DFT results

* alpha-Al2O3 (R-3c), Cl on O's site next to a vacancy of Al, charge +1, spin 1/2, about C1 symmetry: PBEsol on HSE06 geometries (remark: the ground state is unsure) total spin-up minus spin-down population of the Al atoms 0.01 electrons, total spin-up minus spin-down population of the Cl atoms 0.19 electrons, total spin-up minus spin-down population of the O atoms 0.80 electrons